DFT results

According to r2SCAN, 4H-SiC (space group P63mc) (started as P63mc (form 2)) has an energy relative to the R3m phase of -0.17 meV atom⁻¹.